Simulation summary

According to LDA, Hf substituting for Ta in KTaO3 (space group C2/m) (1 in 6) has a calculated widest gap in the density of states around EF of 3.261 eV and a calculated gap between the highest occupied and lowest unoccupied levels of 0.653 eV. Experiment gives KTaO3 (Pm-3m) a band gap of 3.6 eV (n-type).

At the HSE06 level, a neutral Au vacancy defect (Vac_Au) (14-fold site) in CaAu6Ge2 (space group P4/mmm) (supercell size: 36 atoms) shows a N(E) within ~0.4 eV of EF of 0.265 states/eV per atom.

At the HSE06 level, an I-for-Se substitution (I_Se) (next to 1 Nb and 2 Zr) in a sheet of Zr2NbSe6 (substituted fraction x = 1/18) (remark: doubtful: it includes the strain energy of another functional's geometry) shows an energy of substitution of 0.2 eV.

At the HSE12s level, Nb2B3 (001) (space group Cmcm) (slab thickness = 4.7 Å) shows a WF of 4.5 eV.

According to SOGGA, CaAuInGa (100) (space group C2/m) (slab thickness = 10.4 Å) (remark: doubtful) has a N(E) within ~0.2 eV of EF of 0.385 states/eV per atom.

At the PET-MAD-S 1.6 (machine-learned potential) level, an In-for-Ga substitution (In_Ga) in MgHfRhGa (space group F-43m) (substituted fraction x = 1/8) shows an energy of substitution of 0.6 eV.

At the HSE06 level, a thin film exposing the (11-20) face of LaCrAs2 (film thickness ~8 Å, plane indexed on the ordered lattice, Y replacing the outermost La atoms) shows a N(E) within ~0.2 eV of EF of 0.143 states/eV per atom, a spin polarization near the Fermi level of 22.90 % and a largest local magnetic moment (spin contribution) of 3.710 μ_B.

At the PBEsol level, HgZn2Te3 (010) (space group Cc) (slab thickness = 6.6 Å) shows an ionization potential (IP) of 5.1 eV.